DFT results

| Crystal | Symmetry | System | Functional | Result |
|---|---|---|---|---|
| Sc₄SnTe₄ | C2/m | - | PET-OMAD-S (machine-learned potential) | G_VRH 28.87 GPa; Hill-averaged Young's modulus 71.21 GPa; Poisson's ratio (Voigt–Reuss–Hill average) 0.233; longitudinal sound speed in the polycrystalline material 3.866 km s⁻¹; S-wave velocity of the polycrystalline material 2.280 km s⁻¹; elastic-constant Debye temperature TD 251.1 K |
| MnPd₅Sb | P4/mmm | - | PBEsol | G_VRH 61.39 GPa; Hill-averaged Young's modulus 163.5 GPa; C11 217.5 GPa; C12 121.5 GPa; C13 142.1 GPa; C33 214.6 GPa |
| C₂Nb₃P₂Ti | P3m1 | - | MACE-MPA-0 (machine-learned potential) | G_VRH 129.8 GPa; Hill-averaged Young's modulus 328.1 GPa; C11 372.4 GPa; C12 128.0 GPa; C13 176.3 GPa; C33 377.4 GPa |
| Be₄CdTe₅ | I-4m2 | - | PET-OMat-S+D3(BJ) (machine-learned potential) | G_VRH 30.51 GPa; Hill-averaged Young's modulus 77.47 GPa; C11 103.1 GPa; C12 21.66 GPa; C13 41.52 GPa; C33 89.08 GPa |
| MgCdTe2 | P-4m2 | - | PBEsol | G_VRH 12.85 GPa; Hill-averaged Young's modulus 34.75 GPa; C11 60.59 GPa; C12 23.81 GPa; C13 33.77 GPa |
| FeNiZn4Cd2 | P4/mmm | - | MACE-MPA-0 (machine-learned potential) | G_VRH 37.03 GPa; Hill-averaged Young's modulus 98.59 GPa; C11 161.8 GPa; C12 48.80 GPa; C13 82.05 GPa; C33 127.0 GPa |
| MgSn₃Sr₂ | Cm | - | PET-OMat-S (machine-learned potential) | G_VRH 15.59 GPa; Hill-averaged Young's modulus 40.55 GPa; Poisson's ratio (Voigt–Reuss–Hill average) 0.300; longitudinal sound speed in the polycrystalline material 3.305 km s⁻¹; S-wave velocity of the polycrystalline material 1.766 km s⁻¹; elastic-constant Debye temperature TD 187.5 K |
| Ba₅N₆Y | C2/m | - | MACE-MPA-0 (machine-learned potential) | G_VRH 23.18 GPa; Hill-averaged Young's modulus 60.48 GPa; Poisson's ratio (Voigt–Reuss–Hill average) 0.304; longitudinal sound speed in the polycrystalline material 3.879 km s⁻¹; S-wave velocity of the polycrystalline material 2.057 km s⁻¹; elastic-constant Debye temperature TD 245.3 K |
| BaNaSbZn | F-43m | lattice fixed to that of NaBaHgSb | r2SCAN | G_VRH 9.25 GPa; Hill-averaged Young's modulus 24.43 GPa; C11 41.21 GPa; C12 13.35 GPa; C44 6.99 GPa |
| Br₄InNa₂Tl | Imma | - | PET-MAD-S 1.6 (machine-learned potential) | G_VRH 9.48 GPa; Hill-averaged Young's modulus 24.64 GPa; highest zone-center phonon frequency of the computed cell 166.2 1/cm; relative energy vs. the P2/m ordering with 46% heteroatomic pairs 2.073 meV atom⁻¹; Poisson's ratio (Voigt–Reuss–Hill average) 0.300; longitudinal sound speed in the polycrystalline material 2.708 km s⁻¹ |
| AlHfNi₆ | Amm2 | - | MACE-MPA-0 (machine-learned potential) | G_VRH 83.65 GPa; Hill-averaged Young's modulus 216.2 GPa; Poisson's ratio (Voigt–Reuss–Hill average) 0.292; longitudinal sound speed in the polycrystalline material 5.475 km s⁻¹; S-wave velocity of the polycrystalline material 2.966 km s⁻¹; elastic-constant Debye temperature TD 428.4 K |
| OTi₃Zr | Pm-3m | - | MACE-MPA-0 (machine-learned potential) | G_VRH 46.62 GPa; Hill-averaged Young's modulus 125.0 GPa; C11 165.0 GPa; C12 114.2 GPa; C44 69.96 GPa; Poisson's ratio (Voigt–Reuss–Hill average) 0.341 |
| AgAl₄IrNiPt | Pmmm | - | PET-OMat-S (machine-learned potential) | G_VRH 46.93 GPa; Hill-averaged Young's modulus 128.0 GPa; Poisson's ratio (Voigt–Reuss–Hill average) 0.363; longitudinal sound speed in the polycrystalline material 4.763 km s⁻¹; S-wave velocity of the polycrystalline material 2.207 km s⁻¹; elastic-constant Debye temperature TD 305.2 K |
| C₂₄H₁₅F₆O₈PSe₈ | P-1 | - | r2SCAN+D3(BJ) | G_VRH 7.52 GPa; Hill-averaged Young's modulus 19.58 GPa; Poisson's ratio (Voigt–Reuss–Hill average) 0.302 |
| Br₂ClTl₃ | P-3m1 | - | PBEsol | G_VRH 7.38 GPa; Hill-averaged Young's modulus 19.90 GPa; C11 31.79 GPa; C12 13.98 GPa; C13 19.60 GPa |
| GeInLiSe₄ | I-4 | - | PET-OMat-S (machine-learned potential) | G_VRH 13.29 GPa; Hill-averaged Young's modulus 32.88 GPa; C11 32.58 GPa; C12 11.22 GPa; C13 17.11 GPa; C33 31.87 GPa |
| BrMgSbTe₂ | C2/m | lattice fixed to that of MgSbTe₂I | r2SCAN | G_VRH 10.70 GPa; Hill-averaged Young's modulus 25.98 GPa; Poisson's ratio (Voigt–Reuss–Hill average) 0.214; longitudinal sound speed in the polycrystalline material 2.485 km s⁻¹; S-wave velocity of the polycrystalline material 1.499 km s⁻¹ |
| Cd₅Se₂Te₅Zn₂ | R3m | - | Stillinger-Weber (force field) | G_VRH 22.51 GPa; Hill-averaged Young's modulus 58.57 GPa; C11 82.13 GPa; C12 34.84 GPa; C13 30.95 GPa; C33 83.84 GPa |
| SnSiMn6Ge4 | P6/mmm | - | MACE-MPA-0 (machine-learned potential) | G_VRH 61.32 GPa; Hill-averaged Young's modulus 151.7 GPa; C11 189.5 GPa; C12 68.83 GPa; C13 35.58 GPa; C33 208.1 GPa |
| Al₇CoTi₂W₂ | Imm2 | - | EAM (force field) | G_VRH 27.79 GPa; Hill-averaged Young's modulus 76.55 GPa; Poisson's ratio (Voigt–Reuss–Hill average) 0.377; longitudinal sound speed in the polycrystalline material 4.855 km s⁻¹; S-wave velocity of the polycrystalline material 2.156 km s⁻¹; elastic-constant Debye temperature TD 284.8 K |
| Co₂FeGa₂Ir₂Mn | P-4m2 | - | PET-OMat-S (machine-learned potential) | G_VRH 69.68 GPa; Hill-averaged Young's modulus 186.1 GPa; C11 314.9 GPa; C12 84.42 GPa; C13 166.9 GPa; C33 232.2 GPa |
| Co₄TaZr₃ | Pmmm | - | MACE-MPA-0 (machine-learned potential) | G_VRH 26.33 GPa; Hill-averaged Young's modulus 74.05 GPa; Poisson's ratio (Voigt–Reuss–Hill average) 0.406; longitudinal sound speed in the polycrystalline material 4.288 km s⁻¹; S-wave velocity of the polycrystalline material 1.702 km s⁻¹; elastic-constant Debye temperature TD 229.0 K |
| BMn₃ | I-42m | - | MACE-MPA-0 (machine-learned potential) | G_VRH 132.4 GPa; Hill-averaged Young's modulus 331.8 GPa; C11 353.9 GPa; C12 200.6 GPa; C13 121.9 GPa; C33 415.4 GPa |
| ScCu7O12 | Im-3 | - | MACE-MPA-0 (machine-learned potential) | G_VRH 52.87 GPa; Hill-averaged Young's modulus 144.5 GPa; C11 234.8 GPa; C12 152.2 GPa; C44 62.37 GPa; Poisson's ratio (Voigt–Reuss–Hill average) 0.366 |
| AgAsNa₂S₃Se | Cm | - | MACE-MPA-0 (machine-learned potential) | G_VRH 9.12 GPa; Hill-averaged Young's modulus 24.13 GPa; Poisson's ratio (Voigt–Reuss–Hill average) 0.323; longitudinal sound speed in the polycrystalline material 3.234 km s⁻¹; S-wave velocity of the polycrystalline material 1.654 km s⁻¹; elastic-constant Debye temperature TD 188.3 K |
| IrCr2SbO8 | Cmmm | - | MACE-MPA-0 (machine-learned potential) | G_VRH 84.89 GPa; Hill-averaged Young's modulus 222.8 GPa; Poisson's ratio (Voigt–Reuss–Hill average) 0.312; longitudinal sound speed in the polycrystalline material 6.737 km s⁻¹; S-wave velocity of the polycrystalline material 3.519 km s⁻¹; elastic-constant Debye temperature TD 526.7 K |
| ordered In₀.₈Al₀.₂P₀.₆Sb₀.₄ | I-4m2 | - | vdW-DF2 | G_VRH 23.26 GPa; Hill-averaged Young's modulus 58.54 GPa; C11 74.88 GPa; C12 17.36 GPa; C13 29.69 GPa; C33 60.42 GPa |
| Co5Pd4Ni | P3m1 | - | PET-OMat-S (machine-learned potential) | G_VRH 71.14 GPa; Hill-averaged Young's modulus 188.2 GPa; C11 285.5 GPa; C12 138.6 GPa; C13 110.3 GPa; C33 302.3 GPa |
| P₂RbTlZn₂ | P-3m1 | - | PET-OMat-S (machine-learned potential) | G_VRH 20.59 GPa; Hill-averaged Young's modulus 51.95 GPa; C11 94.61 GPa; C12 31.41 GPa; C13 16.33 GPa; C33 41.56 GPa |
| Ti2InSi | P4/mmm | - | PET-OMAD-S (machine-learned potential) | G_VRH 46.84 GPa; Hill-averaged Young's modulus 124.0 GPa; C11 216.8 GPa; C12 58.67 GPa; C13 73.56 GPa; C33 207.3 GPa |
| F₃HgNa | R3c | - | PBEsol | G_VRH 14.33 GPa; Hill-averaged Young's modulus 38.91 GPa; C11 75.26 GPa; C12 47.14 GPa; C13 35.63 GPa |
| Al₇NiRh₂Ru₄ | C2/m | - | PET-OMat-S (machine-learned potential) | G_VRH 112.4 GPa; Hill-averaged Young's modulus 281.6 GPa; Poisson's ratio (Voigt–Reuss–Hill average) 0.253; longitudinal sound speed in the polycrystalline material 6.661 km s⁻¹; S-wave velocity of the polycrystalline material 3.832 km s⁻¹; elastic-constant Debye temperature TD 534.9 K |